First-principles data

We ran DFT (PBEsol) on AgCu5 (R32) (on the lattice of RhCu5) and found that its room-temperature resistivity is 2.5 μΩ·cm.

When monoclinic Ca$_{2}$SnF$_{8}$ (C2/m) ([010]–[001] shear strain: +0.75%) is calculated with r²SCAN+D3(BJ), the relative permittivity ε$_{r}$ (electronic contribution, averaged over directions) is 2.166 and the long-wavelength index of refraction (isotropic average) is 1.472.

We ran HISS on tetragonal Nb$_{2}$GaSb$_{3}$ (P-4m2) and found that its lowest optical phonon frequency at Γ (imaginary shown as negative) is 96.31 cm-1.

We ran TPSS on orthorhombic Rh$_{2}$CdGa$_{3}$ (Fmmm) and found that its electronic DOS in a window of about ±0.2 eV centered on the Fermi energy is 0.465 states/eV per atom.

We ran DFT (PBEsol) on tetragonal CaScP (P4/nmm) and found that its volume per atom is 21.3 Å³/atom.

When triclinic NaAgHgGeSSe$_{3}$ (P1) is calculated with DFT (PBEsol) (remark: doubtful), the harmonic mean of the directional hole effective masses is 1.003 m_0.

We ran optB88-vdW on monoclinic Sc$_{2}$InGa$_{2}$N$_{5}$ (C2/m) (same cell size and shape as Sc$_{2}$InAl$_{2}$N$_{5}$) and found that its theoretical energy gap is 1.90 eV.

We ran rVV10 on hexagonal hafnium ditelluride (HfTe$_{2}$) (P6$_{3}$mc) (-1% isotropic strain within the (0001) plane) and found that its lowest optical phonon frequency at Γ (imaginary shown as negative) is 16.59 cm-1.

When tetragonal ScAuAg (I4mm) (-2% strain applied along the [110] axis) is calculated with PET-MAD-S 1.6 (machine-learned potential), the lowest optical phonon frequency at Γ (imaginary shown as negative) is 103.8 cm-1.

When cubic VCoGe (F-43m) is calculated with r2SCAN meta-GGA, the ΔE$_{f}$ is -0.39 eV per atom.

When monoclinic BiTe$_{2}$ (C2/m) is calculated with HSE06+D3(BJ), the theoretical E$_{g}$ (direct) is 0.728 eV.

We ran SOGGA on orthorhombic Mg$_{2}$ZrO$_{4}$ (Pbam) and found that its relative permittivity ε$_{r}$ (electronic contribution, averaged over directions) is 3.852 and its long-wavelength index of refraction (isotropic average) is 1.962.

When hexagonal CaPtSi$_{2}$ (P6$_{3}$/mmc) is calculated with DFT (PBEsol), the volume per atom is 17.8 Å³/atom.

We ran GAM on In3Au4Zn (P4/mmm) (on the lattice of Mg3Au4Zn) and found that its electronic DOS in a window of about ±0.2 eV centered on the Fermi energy is 0.334 states/eV per atom.

We ran AM05 on monoclinic Cs$_{2}$Rb$_{2}$Au$_{2}$AsP (Pm) (remark: doubtful: it includes the strain energy of another functional's geometry) and found that its ΔE$_{f}$ is -0.42 eV per atom.

We ran MACE-MPA-0 (machine-learned potential) on Rh2Al3 (P-3m1) (on the lattice of Pt2Al3) and found that its lowest optical phonon frequency at Γ (imaginary shown as negative) is 153.9 cm-1.

We ran HSE06 hybrid DFT on Na2MgHgF6 (R3) (-1% uniaxial strain along [1-100]) and found that its theoretical E$_{g}$ (direct) is 5.087 eV.

When Pb3SnO6 (R-3) (+1% uniaxial strain along [11-20]) is calculated with DFT (PBEsol), the lowest optical phonon frequency at Γ (imaginary shown as negative) is 68.57 cm-1, the relative permittivity ε$_{r}$ (electronic contribution, averaged over directions) is 7.648 and the long-wavelength index of refraction (isotropic average) is 2.765.

When tetragonal SrYSi$_{4}$ (I-4m2) (same cell size and shape as SrYAl$_{4}$) is calculated with optB88-vdW, the electronic DOS in a window of about ±0.2 eV centered on the Fermi energy is 0.438 states/eV per atom.

We ran EAM (force field) on L12 Au$_{3}$Cu (-1% isotropic strain within the (110) plane) (remark: without LO-TO splitting) and found that its highest Γ-point phonon frequency is 178 cm-1.

We ran DFT-LDA on rhombohedral Y$_{2}$Pt$_{3}$Cu (R-3m) and found that its theoretical energy gap is 0.00 eV.

We ran HSE06 hybrid DFT on orthorhombic chromium tetraboride (CrB$_{4}$) (Immm) (+0.8% strain applied along the [100] axis) and found that its electronic DOS in a window of about ±0.2 eV centered on the Fermi energy is 0.072 states/eV per atom, its energy relative to the unstrained structure is 0.721 meV atom⁻¹ and its applied uniaxial stress (σ > 0 for tension) is 3.909 GPa.

We ran r2SCAN meta-GGA on RuGaGe (F-43m) and found that its volumetric mass density is 8.078 g/cm3, its mean NN distance is 2.533 Å, its a-axis length is 5.849 Å and its Ru-site bond length averaged over the 8 nearest neighbours is 2.533 Å.

We ran DFT-LDA on 6H-cadmium iodide (P3m1) and found that its theoretical energy gap is 2.06 eV. Experiment gives CdI2 (phase not stated) a band gap of 3.48 eV.